Computed values

orthorhombic HfSi$_{4}$WZr$_{2}$ [Pmm2, orthorhombic]
functional: r2SCAN meta-GGA
formation energy: -0.35 eV per atom

trigonal Ag$_{3}$As$_{2}$La [P-3m1, trigonal]
functional: DFT (PBEsol)
formation energy: -0.50 eV per atom

orthorhombic AlMn$_{3}$Ti$_{2}$ [Cmmm, orthorhombic]
functional: DFT (PBEsol)
formation energy: -0.29 eV per atom

V2Bi5O12 [C2/m], spins ferromagnetic
functional: DFT (PBEsol)
formation energy: -1.66 eV per atom

monoclinic Cd$_{2}$K$_{2}$PbTe$_{4}$ [C2/m, monoclinic]
functional: DFT (PBEsol)
formation energy: -0.62 eV per atom

tetragonal Mn$_{3}$Ti$_{2}$W [P4/mmm, tetragonal]
functional: vdW-DF-cx
remark: doubtful: it includes the strain energy of another functional's geometry
formation energy: -0.27 eV per atom

trigonal BeCdPb$_{2}$Se$_{4}$ [P3m1, trigonal]
functional: DFT-LDA
remark: doubtful: it includes the strain energy of another functional's geometry
formation energy: -0.34 eV per atom

tetragonal NbO$_{2}$PSr [P4/mmm, tetragonal]
functional: r2SCAN meta-GGA
formation energy: -2.15 eV per atom